DFT results

Si₂ON₂ (disilicon dinitride oxide) [Cmc2₁, No. 36] | hybrid DFT (HSE06) | computed bandgap energy 6.58 eV
Br₉Cs₃Sc₂ [P6₃/mmc, No. 194] | DD-r2SCANH with spin-orbit coupling | computed bandgap energy 5.54 eV
Rb2Sn2O3 [Pmn21] | r2SCAN+rVV10 | computed bandgap energy 2.82 eV
Hf2MoPd [Fm-3m] | r2SCAN+rVV10 | computed bandgap energy 0.00 eV
F₇HgTa [Cmcm, No. 63] | hybrid DFT (HSE06) | computed bandgap energy 5.55 eV
ordered Cd₀.₇₅Zn₀.₂₅Te [P4̄3m, No. 215] | r2SCAN+rVV10 | computed bandgap energy 1.13 eV
GeRhTh [Cmcm, No. 63] | DFT (r2SCAN) | computed bandgap energy 0.00 eV
KCl₃ (potassium trichloride) [P3̄c1, No. 165] | DD-r2SCANH | computed bandgap energy 5.00 eV
NaCuO₂ (sodium cuprate(III)) [Cmcm, No. 63] | BEEF-vdW | computed bandgap energy 0.49 eV
AcBrS [Pca2₁, No. 29] | hybrid DFT (HSE06) | computed bandgap energy 4.11 eV
CaAl₂O₄ (calcium monoaluminate) [P2₁/m, No. 11] | DD-r2SCANH | computed bandgap energy 8.22 eV
TlBi [Pm-3m] | hybrid DFT (HSE06) | computed bandgap energy 0.00 eV
spinel lithium zinc chloride | TASK | computed bandgap energy 6.24 eV
ordered Rb₀.₅K₀.₅I [Fm3̄m, No. 225] | DD-RSH-CAM with spin-orbit coupling | computed bandgap energy 5.83 eV
CaTb2Mg2Ni3 [Cm] | DFT (r2SCAN) (remark: 4f levels left out) | computed bandgap energy 0.00 eV
SnB2O5 [C2] | hybrid DFT (HSE06) | computed bandgap energy 5.35 eV
B₃Os₂ [P6₃/mmc, No. 194] | DFT (r2SCAN) | computed bandgap energy 0.00 eV
CaMgO₂ (calcium magnesium dioxide) [R3̄m, No. 166] | hybrid DFT (HSE06) | computed bandgap energy 6.05 eV
CaCl₆Cs₂Mg [P4/mmm, No. 123] | hybrid DFT (HSE06) | computed bandgap energy 6.22 eV
Ag3RhCl6 [P-31c] | hybrid DFT (HSE06) | computed bandgap energy 3.03 eV
RbScTe₂ [R3̄m, No. 166] | hybrid DFT (HSE06) | computed bandgap energy 1.59 eV
CuO₄Tc [I4̄, No. 82] | DD-r2SCANH with spin-orbit coupling | computed bandgap energy 1.88 eV
BiLiSc [P6₃/mmc, No. 194] | DFT-PBE | computed bandgap energy 0.00 eV
Cl₁₃Li₄Pb₂Rb [P1, No. 1] | hybrid DFT (HSE06) | computed bandgap energy 2.64 eV